At the r2SCAN level, AcBrF2 (#63) shows an Eg (r2SCAN, no SOC) of 5.57 eV. According to r²SCAN+rVV10, ThAg2Na2Te4 (#12) has a me* of 0.54 m_e. At the r2SCAN level, SnGaAgSc (#47) shows an EFG Vzz (Sc) of -0.18 ×10²¹ V/m², a Sc-site field-gradient asymmetry parameter of 0.56, an unsigned quadrupole coupling constant (QCC) of Sc of 0.983 MHz, a highest pure quadrupole resonance frequency of scandium of 0.204 MHz, an EFG Vzz (Ag) of 1.92 ×10²¹ V/m² and an Ag-site field-gradient asymmetry parameter of 0.36. According to r2SCAN, YCoBN (P4/nmm) has an average interband ε₂ between 800 and 2500 nm of 23. According to r²SCAN+rVV10, SnCuLa2Se5 (#36) has a La 5d partial density of states at the Fermi level per eV per La atom of 0.13, a La 4f partial density of states at the Fermi level per eV per La atom of 0.058, a Cu 3d partial density of states at the Fermi level per eV per Cu atom of 0.23, a Sn 5s partial density of states at the Fermi level per eV per Sn atom of 0.57, a Sn 5p partial density of states at the Fermi level per eV per Sn atom of 0.068 and a Se 4p partial density of states at the Fermi level per eV per Se atom of 0.29. At the r²SCAN+rVV10 level, recoil-free γ-ray resonance absorption by neptunium-237 in NpCe3Tl4S8 (#166) shows an isomer shift (IS) at the Np site relative to NpAl2 of 21 mm/s. At the r2SCAN level, Sn5Ga3F19 (#108) shows a mh* (∥ c) of 1.6 m_e. At the r2SCAN level, GaRh6Ni (#12) shows a shortest Rh–Rh distance of 2.63 angstrom, a minimum Ni–Rh interatomic distance of 2.64 angstrom and a minimum Rh–Ga interatomic distance of 2.66 angstrom. At the r2SCAN level, Hg7O3Cl2 (Pbcm) shows an average partial charge on mercury by Bader partitioning of 0.61 e, an average partial charge on oxygen by Bader partitioning of -0.99 e and an average partial charge on chlorine by Bader partitioning of -0.63 e. At the r²SCAN shifted to the HSE06 gap level, V4SrRb2O12 (#125) shows a refractive index n (λ → ∞) of 1.84, a clamped-ion dielectric permittivity ε(∞) of 3.38, a refractive index n (λ = 589 nm) of 1.89, a zero-frequency electronic birefringence Δn(0) of 0.100, a Δn(589 nm) of 0.102 and an Abbe value of 24. At the r²SCAN+rVV10 level, Ta2Te (#129) shows a reflectance at 450 nm of 46 %, a reflectance at 550 nm of 50 %, a reflectance at 633 nm of 53 % and a reflectance at 650 nm of 53 %. According to r²SCAN shifted to the HSE06 gap, Ba2EuTaO6 (R-3) has a n⊥c (λ = 589 nm) of 1.98 and a refractive index nc at 589 nm of 1.97.